Computed values

| compound | system | functional | remark | energy change on moving the atom from the ninth to the third layer, between dimer rows [eV] | E(layer 3, under a dimer row) − E(layer 9) [eV] | energy change on moving the atom from the ninth to the fourth layer, between dimer rows [eV] | energy of the atom in the fourth layer under a dimer row relative to the ninth layer [eV] | E(layer 6) − E(layer 9) [eV] | segregation energy, layer 9 → top layer, referenced to ½ H$_{2}$ for the H released from that site, negative if favourable [eV] |
|---|---|---|---|---|---|---|---|---|---|
| H-covered Ge(001)-2×1 | neutral Bi atom on Ge's site, 1.28 nm² simulation cell | RPBE//r²SCAN+rVV10 | r2SCAN+rVV10 missed its lab check | -0.24 | -0.04 | -0.19 | 0.06 | -0.03 | -1.64 |